Simulation summary

## 2,2,6,6-tetramethyl-3,5-heptanedione (enol) adsorbed on amorphous HfO2 with 6.7 OH per nm², coverage 0.42 per nm², intact
r2SCAN+rVV10 results
remark: one small patch, and a learned potential made the glass
shortest bond from adsorbate O to surface Hf: 2.19 Å
closest H···O hydrogen-bonding contact from adsorbate O-H to the acceptor O: 1.42 Å
largest adsorption-induced change in O-H bond length: 0.035 Å
largest Δr(C–C) upon adsorption: 0.012 Å